Calculated properties

Formula; Symmetry; Case; Functional; Remark; Result
the aqueous cleavage of the Si-F bond of Si(OH)3-F by water; -; 3 further explicit waters, in pure water, associative path; r2SCAN-D4/SMD//B3LYP-D4; this method missed its lab check; "maximum Gibbs energy rise from the reactants or any minimum to a later transition state at 25 °C 66.4 kJ/mol; log₁₀(k_TST/s⁻¹) per bond (pure H₂O, 25 °C) 1.2"
180° ferroelectric domain wall parallel to (010) in the polar orthorhombic (Pca2_1) phase of ZrO2; -; with the tetragonal pattern reversed and the polar layers shifted by half a cell; PBEsol; "not checked against measurements; the cell's two walls differ"; "wall energy 293.7 mJ/m²; barrier for rigid one-step wall motion, O staying in its cation tetrahedron 328.3 mJ/m²"
InGaZnO4 in the amorphous phase; -; "In atom (bonded to 5 O; 3.19 Å from the defect) at an O vacancy (charge +2; the missing O was bonded to 2 In and 1 Ga; nearest metals In at 2.3 Å, In at 2.5 Å, Ga at 3.0 Å, In at 3.2 Å and Ga at 3.4 Å)"; r2SCAN; "not checked against measurements; a learned potential made the glass; without the cell's charged background, about 0.2 eV higher per unit of positive charge; with the core hole its sign may differ"; "In 1s binding energy shift without final-state effects, relative to the In average in the defect-free film 0.09 eV; initial-state In 1s core-level binding energy shift relative to the same atom in the defect-free structure -0.06 eV"
In-Ga-Zn oxide (amorphous, 2:1:2 metal atomic ratio); -; In atom (bonded to 6 O at 2.10 to 2.60 Å), undefected host, quenched structure no. 3; r2SCAN with semicore states; "such values missed their lab check, which had only other elements; a learned potential made the glass; the sign means little, as η is near 1"; ¹¹⁵In NMR quadrupolar coupling parameter C_Q 128 MHz
non-crystalline SiO2 with 4.1 surface OH groups per square nanometer; -; MoCl5 adsorbed, 1.45 nm² surface unit cell; rev-vdW-DF2//r2SCAN+rVV10; "not checked against measurements; one patch of a glass that a learned potential made; the slab has a lower form"; molecular adsorption energy, E(surface + molecule) − E(surface) − E(molecule) -0.90 eV
2H-MoS2; P63/mmc; Sr on Mo's site; HSE06; a further charge may be stable; most positive stable charge state 0.00 e
O-deficient site (V_O) with 2 H added, close to the a-Al2O3/a-InGaZn4O7 interface; -; distance from interface 1 into the amorphous Al2O3: 0.2 Å; r2SCAN; "one site in one model; a nearby site is lower; a lower state of another sort isn't counted; a lower structure may be missing; its depth differs with its charge; not checked against measurements"; reaction energy of passivation with H2 as the atomic reservoir, E_F at midgap of amorphous InGaZn4O7 (negative if exothermic) -0.94 eV
MoOCl4 adsorbed on Mo(110) precovered with 7.1 CH3 per nm²; -; 1.12 nm² cell; rev-vdW-DF2; "this method missed its lab check on clean surfaces; the layer rearranges into a higher form than its reference, and a lower one may exist; an adsorbed state may be short-lived; it may split as it lands"; E_ads − E_ads(clean surface), positive if weaker 3.03 eV